Simulation summary

Calculations on tetragonal CuScHf (No. 129) (on the lattice of HfTiCu) with r²SCAN yield a mean NN distance of 2.706 Å and an average distance from the Sc site to its 14 nearest neighbors of 3.012 Å.

With r²SCAN, we obtain for trigonal ThNa2As2 (No. 164) (on the lattice of Na2ThP2) a mean NN distance of 2.860 Å and an average distance from the As site to its 7 nearest neighbors of 2.915 Å.

With PBEsol, we obtain for orthorhombic WScO4 (No. 65) (on the lattice of DyWO4) a mean NN distance of 2.031 Å and an average distance from the Sc site to its 6 nearest neighbors of 2.203 Å.

Calculations on tetragonal Cs2POF5 (No. 107) with r²SCAN yield a mean NN distance of 1.974 Å and an average distance from the P site to its 6 nearest neighbors of 1.662 Å.

Calculations on Ta2O5 (Cmmm) (+3% shear strain between [001] and [100]) with r²SCAN yield a mean NN distance of 1.933 Å, a shortest center-to-vertex distance in the O coordination polyhedron of 1.899 Å and a first-shell O bond distance (max.) of 2.204 Å.

With r²SCAN, we obtain for orthorhombic AlAuTa2 (No. 35) (on the lattice of Ta2AuZn) a mean NN distance of 2.741 Å and an average distance from the Al site to its 12 nearest neighbors of 2.836 Å.

With PBEsol, we obtain for cubic RuTiWTa (No. 216) (on the lattice of TaWMoRu) a mean NN distance of 2.717 Å and an average distance from the Ti site to its 8 nearest neighbors of 2.717 Å.

Calculations on CuPd (P3m1) (on the lattice of RhPd) with r²SCAN yield a mean NN distance of 2.640 Å and an average distance from the Cu site to its 12 nearest neighbors of 2.682 Å.

With r²SCAN, we obtain for orthorhombic tellurium dioxide (No. 43) (+3% biaxial strain in the (001) plane, other dimensions held) a mean NN distance of 1.881 Å, a shortest center-to-vertex distance in the Te coordination polyhedron of 1.881 Å and a first-shell Te bond distance (max.) of 2.164 Å.

Calculations on monoclinic ordered SbSI0.75Cl0.25 (No. 8) (on the lattice of Sb4Se4I3Cl) with r²SCAN+D3(BJ) yield a mean NN distance of 2.756 Å and an average distance from the S site to its 3 nearest neighbors of 2.696 Å.

With r²SCAN, we obtain for Pb2Si3 (R-3m) (on the lattice of Sn2Si3) a mean NN distance of 2.473 Å and an average distance from the Pb site to its 4 nearest neighbors of 2.624 Å.

With r²SCAN, we obtain for KBrCl2 (R-3m) (+4.5% shear strain between [1-100] and [0001]) a mean NN distance of 2.599 Å, a shortest center-to-vertex distance in the Cl coordination polyhedron of 2.411 Å and a first-shell Cl bond distance (max.) of 2.411 Å.